Simulation summary

PbGeSi<sub>14</sub> (space group P-42m), neutral Cu interstitial, 32-atom cell, from the pure elements
functional: DFT-PBEsol
formation enthalpy: 1.17 eV